First-principles data

r2SCAN meta-GGA gives Ti2InN (space group No. 166) a partial DOS of Ti 3d states at E_F per eV and Ti atom of 1.04, a partial DOS of In 5s states at E_F per eV and In atom of 0.018, a partial DOS of In 5p states at E_F per eV and In atom of 0.13 and a partial DOS of N 2p states at E_F per eV and N atom of 0.038. r2SCAN meta-GGA gives Mg5HfRh6 (space group No. 65) a partial DOS of Hf 5d states at E_F per eV and Hf atom of 0.27 and a partial DOS of Rh 4d states at E_F per eV and Rh atom of 0.45.